Simulation summary

Formula; Symmetry; Functional; Result
In₂CS; I-42d; r²SCAN; mean atomic volume 20.7 Å3/atom
HfNa₂I₆; R-3; rVV10; "harmonic average of the effective mass of holes over crystal directions 0.521 mₑ; G_H 7.78 GPa; E_VRH 19.84 GPa; stiffness matrix element C11 26.94 GPa; stiffness matrix element C12 10.13 GPa"